Simulation summary

With PET-MAD (a learned potential, grain ang: 15, relaxed ang: 11), we obtain for a Σ5(310) boundary in Cu with interstitially co-segregated O (positions 1 and 2) and C (position 3) a segregation energy per defect of -0.865 eV, a boundary energy of -1.11 J/m² and an excess volume of 1.60 Å.
Calculations on In for Si in plane 4 (site 8, with 4 Si as neighbours) at a contact of amorphous Ti0.50Si0.50 on Si, wide sample 9 with a tunnelling model on r2SCAN (VASP, relaxed, force limit: 0.01, spin orbit: False) yield a log10 of the contact resistivity in Ω cm² of -9.22.
With the mean of r2SCAN and BEEF-vdW, we obtain for O-covered Ir(111) under a strain of +1% a O adsorption energy at 1/4 ML of -1.66 eV, a O adsorption energy from 1/4 to 1/2 ML of -1.36 eV, a O adsorption energy from 1/2 to 1 ML of -0.498 eV, a change in work function at 1/4 ML of 0.18 eV, a upright O vibration at 1/4 ML of 469 cm⁻¹ and an energy of swapping the top two layers under oxygen of 0.00 eV/atom.
With the mean of r2SCAN and BEEF-vdW, we obtain for O2 on an adsorbate-free palladium monolayer supported on the ruthenium (0001) surface a O2 dissociation barrier of 0.62 eV, a O2 dissociative adsorption energy of -1.09 eV and a work function before O2 arrives of 5.12 eV.
With a tunnelling model on r2SCAN (VASP, relaxed, spin orbit: False), we obtain for substitutional Sb on Ge site 3 of plane 3, with 2 Ge and 2 Si nearest neighbors, in sample 9 of an amorphous Ti0.50(Si,Ge)0.50 contact to Si0.5Ge0.5 a log10 of the contact resistivity in Ω cm² of -9.42.
With PET-MAD (a learned potential), we obtain for the Na jump along Si(0)-Si(2+)-O in model A of the SiO2/Si(001) interface (entry 12, with Si-Si bond length 2.33 Å and Si-O-Si bond angle 138°) an energy change in the hop of -0.987 eV and a migration barrier of 0.0178 eV.
Calculations on an atom of phosphorus jumping across site 4 along the 134° Si(III)–O–Si(IV) linkage at the interface of silicon (001) with SiO2 (model B, applied strain -1.2%) with PET-MAD (a learned potential) yield a formation energy relative to the atom in crystalline Si of 4.37 eV and an energy change in the hop of 0.273 eV.
Calculations on wide model 6 of the a-Ti0.50Si0.50/Si interface with Ga_Si in plane 3 (site 1, 4 Si in the first shell) with a tunnelling model on r2SCAN (VASP, relaxed) yield a log10 of the contact resistivity in Ω cm² of -9.17.
Calculations on atomic oxygen on the Ru(0001) surface following a 300 L O2 exposure at 600 K with PET-MAD (a learned potential) yield an adsorption energy of the last O atoms of -2.10 eV and a mean O adsorption energy of -3.11 eV.
Calculations on an elementary silicon diffusion step along the O–Si⁴⁺–O linkage in model A of the Si(001)–SiO2 boundary (around site 1, Si–O–Si = 118° and 132°) with r2SCAN (CP2K, relaxed) yield a formation energy relative to the atom in crystalline Si of 4.69 eV and an energy change in the hop of -0.953 eV.
Calculations on the Cu Σ5(100) twist boundary with V_Cu at the loose site and V_Cu at the tight site with PET-MAD (a learned potential) yield a segregation energy per defect of -0.472 eV, a boundary energy of 1.54 J/m² and an excess volume of 0.600 Å.
With CCSD(T) at the basis limit, we obtain for the pathway for AlCl insertion into the H3Si-NHSiH3 bond a binding energy of the complex of 21.30 kJ/mol, an insertion barrier of 68.41 kJ/mol and a reaction energy of -118.98 kJ/mol.